DFT results

r²SCAN gives cubic GaMo4Se8 a magnetic moment of 0.08 μB per atom. PBEsol gives tetragonal ZnCeSbO(100) in P4/nmm (slab thickness = 6.1 Å) a magnetic moment of 0.22 μB per atom. PBE gives a (11-20)-oriented surface of rhombohedral IrCo intermetallic in R-3m (slab thickness = 8.0 Å) (remark: not the ground state) a magnetic moment of 0.94 μB per atom. PBEsol predicts that the (001) surface of rutile MnF2 in P42/mnm (6.6 Å film) (remark: not the ground state) has a magnetic moment of 1.67 μB per atom. r²SCAN predicts that B20 MnSi has a magnetic moment of 0.98 μB per atom. Measurements on MnSi (P213) find a saturation moment per atom of 0.2 μB (B20, spontaneous moment per Mn; helimagnetic in zero field). PBEsol gives L12 GaFe3(111) in Pm-3m (slab thickness = 8.3 Å) a magnetic moment of 1.73 μB per atom. r²SCAN predicts that cubic MnRbF3 (remark: not the ground state) has a magnetic moment of 1.00 μB per atom. PBEsol gives a (001)-oriented surface of monoclinic Mg2MnB6 (magnesium manganese boride) in C2/m (slab thickness = 12.3 Å) a magnetic moment of 0.26 μB per atom. PBE gives a (001)-oriented surface of cubic MnGe (manganese germanide) in P2_13 (slab thickness = 7.1 Å) a magnetic moment of 1.20 μB per atom. LDA predicts that a 2D sheet of trigonal CoI2 (cobalt iodide) in P-3m1 (2-layer slab) has a magnetic moment of 0.45 μB per atom. PBEsol gives B2 CoHf(110) in Pm-3m (slab thickness = 11.0 Å) (remark: not the ground state) a magnetic moment of 0.00 μB per atom. PBE+D3(BJ) predicts that a 2D sheet of rhombohedral TiCrI6 (titanium chromium iodide) in R3 (1-layer-thick film) has a magnetic moment of 0.50 μB per atom. PBEsol gives the (11-20) surface of CoNi in R-3m (6.1 Å film) a magnetic moment of 1.22 μB per atom. r²SCAN predicts that a 2D sheet of Cr2VSe2Te4 has a magnetic moment of 0.68 μB per atom. PBEsol gives monoclinic CrMnAlSb (chromium manganese aluminum antimonide) in P2_1 a magnetic moment of 0.76 μB per atom. WC gives alpha-CrSr2O4 a magnetic moment of 0.28 μB per atom. PBE gives hexagonal SrMnO3 (strontium manganese oxide) in P6_3/mmc (remark: not the ground state) a magnetic moment of 0.60 μB per atom. r²SCAN gives a (001)-oriented surface of cubic MnSe2 (manganese selenide) in Pa-3 (slab thickness = 11.6 Å) (remark: not the ground state) a magnetic moment of 1.02 μB per atom. PW91 predicts that CsCl-type CoBe has a magnetic moment of 0.10 μB per atom. r²SCAN predicts that monoclinic FeTaO4 (iron tantalum oxide) in P2_1/c (remark: not the ground state) has a magnetic moment of 0.83 μB per atom. PBEsol gives monoclinic GdAl2GaO6 (gadolinium aluminum gallium oxide) in Cm a magnetic moment of 0.70 μB per atom. PBEsol gives bcc Fe(110) (slab thickness = 5.9 Å) a magnetic moment of 2.50 μB per atom. PBEsol predicts that orthorhombic Ru4CoNiAl6 intermetallic in Cmmm has a magnetic moment of 0.04 μB per atom. r²SCAN predicts that D022 Al3V(100) in I4/mmm (slab thickness = 5.6 Å) has a magnetic moment of 0.22 μB per atom.